Simulation summary

r2SCAN meta-GGA predicts that a substitutional Bi impurity at the Mn site in triclinic InMnF3 in P-1 (1 of 6 replaced) (remark: not the ground state) has a ⟨d_NN⟩ (dopant site, 6-fold coordination) of 2.588 Å and a ΔV_atom/V_atom of 3.407 %.

r2SCAN meta-GGA predicts that a substitutional Pt impurity at the Ti site in cubic Cs2TlTiCl6 in Fm-3m (1 of 4 replaced) (remark: doubtful: the cell's symmetry or starting geometry may have kept it from a lower structure) has a ⟨d_NN⟩ (dopant site, 6-fold coordination) of 2.439 Å.

r2SCAN meta-GGA gives a substitutional vanadium impurity at the Ti site (site 1 of 2) in h-barium titanate (1 of 6 replaced) (remark: doubtful: the cell's symmetry or starting geometry may have kept it from a lower structure) a ⟨d_NN⟩ (dopant site, 6-fold coordination) of 1.960 Å.

r²SCAN+D3(BJ) gives La substituting for Zr (site 2 of 2) in ZrSnS3Se in P3m1 (1 in 6) a ⟨d_NN⟩ (dopant site, 6-fold coordination) of 3.006 Å and a ΔV_atom/V_atom of 0.378 %.